First-principles data

Formula & Case & Method & Remark & e²qQ/h for ⁶⁹Ga [MHz] \\
\hline
wurtzite GaN & Mn on the Ga site complexed with Be at an interstitial site (Mn$_\text{Ga}$–Be$_\text{i}$), charge +2, spin 2, about Cs symmetry, nucleus: Ga with 4 N at 1.92 to 1.95 Å, 3.24 Å from the atom with the most spin, mean of 2 alike & r2SCAN on HSE06 geometries & the sign means little, as η is near 1 & 6.26 \\